Calculated properties

the elementary step H2(ads) + O(ads) → OH(ads) + H(ads) on Ru(10-11) was studied in r2SCAN+rVV10//rev-vdW-DF2 (remark: the same calculation in rev-vdW-DF2 missed its lab check), where its activation barrier with respect to the separately adsorbed reactants equals 1.09 eV.
the reaction MoO2I2* + B* → MoO2I* + BI* on Mo(321) was studied in optB88-vdW//rev-vdW-DF2 (remark: the same calculation in rev-vdW-DF2 missed its lab check; only an estimate, as no saddle converged; the top lies below the separated reactants or products), where its activation barrier with respect to the separately adsorbed reactants equals 0.43 eV.